Computed values

r2SCAN+rVV10 with HSE06 band edges gives an InP(110) (F-43m)/HfO2(100) (P42/nmc) junction a valence band offset E_v(InP) − E_v(HfO2) of 3.07 eV and a conduction band offset E_c(InP) − E_c(HfO2) of -1.85 eV.
r2SCAN+rVV10 with HSE06 band edges gives a SnO2(100) (P42/mnm)/Al2O3(01-12) (R-3c) junction, lattice match 2 a valence band offset E_v(SnO2) − E_v(Al2O3) of 0.765 eV and a conduction band offset E_c(SnO2) − E_c(Al2O3) of -4.58 eV.
r2SCAN+rVV10 with HSE06 band edges gives I41/amd GdVO4(100) on Fm-3m RbCl(110) (remark: 4f levels left out) a valence band offset E_v(GdVO4) − E_v(RbCl) of 0.0972 eV and a conduction band offset E_c(GdVO4) − E_c(RbCl) of -1.74 eV.
r2SCAN+rVV10 with HSE06 band edges predicts that an AlGaAs2(100) (P-4m2) [zincblende (110)]/HfO2(110) (Pca21) junction has a valence band offset E_v(AlGaAs2) − E_v(HfO2) of 3.57 eV and a conduction band offset E_c(AlGaAs2) − E_c(HfO2) of -0.718 eV.